Simulation summary

[DFT-r2SCAN] Cu in Fm-3m, Co-H pair (Co on Cu's site and interstitial H), 108-site supercell, 1.82 Å apart, sharing 4 host neighbours, H beside 5 Cu (remark: a lower filling of the d orbitals may be missing): Co site moment, m(Co) = 1.78 μB, H site moment, m(H) = 0.01 μB